First-principles data

When K2NaCdF6(100) (I4/m, #87) (film 6.0 angstroms in thickness) is calculated with hybrid DFT (HSE06), the calculated Eg is 0.00 eV.
We ran hybrid DFT (HSE06) on Ca4AuSnN2(010) (Amm2, #38) (film 8.7 angstroms in thickness) and found that its calculated Eg is 0.00 eV.
We ran hybrid DFT (HSE06) on BaCuAs (P213, #198) and found that its calculated Eg is 1.42 eV.
We ran r²SCAN+D3(BJ) on CaMgP2TeSe5 (P1, #1) and found that its calculated Eg is 2.04 eV.